Computed values

[r²SCAN] Sc₃Al₂As₃Se₃ (#25): ΔE_mix vs. Pmm2 Al₅As₃Se₃ and Pmm2 Sc₅As₃Se₃ = 18.53 meV per atom